DFT results

## cubic Y2O3 (space group Ia-3), Ge on Y's site next to Si on Y's site, charge +2, C1 symmetry, further mode above the host's phonon bands: the 3rd highest of 3, largest on an O with 1 Ge, 3 Y and 4 O as neighbours
r2SCAN meta-GGA results
harmonic frequency ω: 646 cm⁻¹

## m-HfO2, defect pair of an Al dopant on a Hf site and a W dopant on a Hf site, charge +1, atom: O with 1 W at 1.90 Å, 2 Hf at 2.14 to 2.20 Å and 1 O at 2.42 Å, 1.9 Å from the defect
r2SCAN ΔSCF results
remark: such values missed their lab check
O 1s BE shift referenced to the same crystallographic site in the pristine host: 0.36 eV
O 1s XPS chemical shift vs. the mean of all oxygen sites in the defect-free crystal: 0.60 eV
initial-state contribution to the O 1s core-level shift relative to the same site in the perfect crystal: 0.67 eV
final-state relaxation contribution to the O 1s BE shift from the perfect-lattice value at the same site: -0.31 eV

## pristine Pt(111), surface Pt atom (bonded to 9 Pt, and to Al of the adsorbate; 0.1 Å above the adsorbate-free surface's top heavy atom; one of 3 alike) beside reacted AlMe3 (split into CH3Al (on Pt) and 2 × CH3 (on Pt)), adsorbed at a surface density of 0.94 × 10¹⁴ per cm²
r2SCAN on r2SCAN+rVV10 geometries results
remark: other products may be lower
ground-state Bader charge of Pt: -0.46 e
Bader charge of Pt with the core hole (hole charge included): -0.33 e

## pristine Co(0001), surface Co atom (bonded to 9 Co, and to Si of the adsorbate; level with the adsorbate-free surface's top heavy atom) beside the adsorbed product of the step SiCl4 → SiCl3* + Cl*, adsorbed at a surface density of 1.19 × 10¹⁴ per cm²
PBEsol ΔSCF on r2SCAN+rVV10 geometries results
remark: its lab check passed, but had no case like this; its calibration, in a metal, may not carry over; the product may have lower forms; about the mean of a spin-split line
Co 2p3/2 core-level binding energy relative to E_F (calibrated against one experimental peak): 778.36 eV

## GaAlAs2 (space group P-4m2) in which Mg replaces 6.25% of the Ga atoms (6.8×10²⁰ cm⁻³), ordered alloy, neutral dopants in a periodic supercell, undoped r2SCAN lattice parameters, without SOC
TASK on r2SCAN geometries results
remark: not checked against measurements
energy shift of the top of the valence band on doping, with the cores of the host atoms lined up: 0.055 eV
Bloch spectral weight of the VB edge: 97 %
Mg contribution to the valence band maximum: 0.4 %
energy shift of the bottom of the conduction band on doping, with the cores of the host atoms lined up: 0.068 eV
unfolded weight at the conduction band edge E_c: 82 %
Mg contribution to the conduction band minimum: 0.1 %

## In-Ga-Zn oxide (amorphous, 2:1:3 metal atomic ratio), Zn atom (bonded to 5 O; 3.63 Å from the defect) at an O vacancy holding one H (charge -1; as H on metal; the missing O was bonded to 1 In and 3 Zn; nearest metals Zn at 2.0 Å, Zn at 2.2 Å, In at 2.2 Å, Zn at 2.4 Å and Zn at 3.2 Å)
HSE06 on r2SCAN geometries results
remark: such values missed their lab check; a learned potential made the glass; it may ionize in a larger cell; metals trap two of the electrons, and in HSE06 such forms are almost never as stable as charge +1
⁶⁷Zn NMR quadrupolar coupling parameter C_Q: -34.4 MHz

## 3C-SiC (space group F-43m), vanadium (V, which isn't a vacancy) on Si's site, 3C polytype, charge -1, spin 1, about Td symmetry, nucleus: C with 4 Si at 1.87 to 1.89 Å, 4.78 Å from the atom with the most spin, mean of 12 alike
r2SCAN on HSE06 geometries results
remark: in a test radical the isotropic part was over 25% off the all-electron value
carbon-13 contact hyperfine coupling: 1.57 MHz
dipolar part of the ¹³C hyperfine interaction, (A∥ − A_iso)/2: 0.14 MHz

## single Ag adatom on clean Si(100)-p(2×2) with buckled dimers
r2SCAN+rVV10 results
shortest distance to an Si atom at the most stable adsorption site: 2.49 Å
vertical distance above the outermost atom of the clean surface, at the minimum-energy site: 0.82 Å
Bader charge at the most stable site: 0.03 e
size of the adatom's Hirshfeld spin moment at its lowest-energy binding site: 0.00 μ_B